Computed values

[DFT-r2SCAN] VN [Fm-3m], (110)[1-10] shear loading, all other σij = 0 (remark: in r2SCAN the structure is unstable, or nearly so, even before it's strained; run without spin, though a magnetic state lies lower at the highest stress): length of the most stretched V–N bond at 0% shear strain = 2.050 Å, length of the most stretched V–N bond at 1.4% shear strain = 2.064 Å, length of the most stretched V–N bond at 3.5% shear strain = 2.088 Å, length of the most stretched V–N bond at 7% shear strain = 2.132 Å, length of the most stretched V–N bond at 10.5% shear strain = 2.181 Å, length of the most stretched V–N bond at 14% shear strain = 2.235 Å